First-principles data

According to RPBE//r2SCAN+rVV10, initially bare AlN(10-10), after adsorbing 2.2 HBr per nm² (0.93 nm² cell) has a shift of the vacuum level from the unmodified surface (against the potential deep in the slab) of 0.98 eV.

At the B2GP-PLYP-D3(BJ)//ωB97X-D3(BJ) level, the gas-phase dissociative ionization e⁻ + Si(O)Me → SiO⁺ + CH3 + 2 e⁻ (remark: not checked against measurements) shows a thermochemical threshold energy at 0 K of 12.53 eV.

At the DFT-HSE06 level, Al/Nb co-substituted Pca2₁ HfO₂ (Al on 3.12% of cation sites, Nb on 3.12% of cation sites) (fully relaxed, one Hf₃₀AlNbO₆₄ special quasirandom structure (SQS), single-domain, x_1 along the long axis and x_3 along P, with P referenced to fluorite) (remark: not checked against measurements) shows a piezoelectric constant d33 of -1.7 pm/V, a piezoelectric constant d31 of -6.2 pm/V, a piezoelectric constant d32 of -1.4 pm/V, a piezoelectric constant d15 of -5.2 pm/V, a piezoelectric constant d24 of 6.2 pm/V and a piezoelectric constant d33,f of a clamped film (along c) of -3.53 pm/V.

At the DFT-r2SCAN level, RuAl [Pm-3m] (in uniaxial strain normal to (111), lateral lattice held) (remark: run without spin, though a magnetic state lies lower at the highest stress; past the first instability in r2SCAN) shows an in-plane normal stress (along [1-10], at the highest stress, positive in tension) of 22.7 GPa, an in-plane normal stress (perpendicular to [1-10] in the plane, at the highest stress, positive in tension) of 22.7 GPa, a shortest Ru-Al distance (among the unstrained crystal's neighbours, at the highest stress) of 2.68 Å, a longest Ru-Al distance (among the unstrained crystal's neighbours, at the highest stress) of 3.36 Å, a shortest Ru-Ru distance (among the unstrained crystal's neighbours, at the highest stress) of 3.31 Å and a longest Ru-Ru distance (among the unstrained crystal's neighbours, at the highest stress) of 3.31 Å.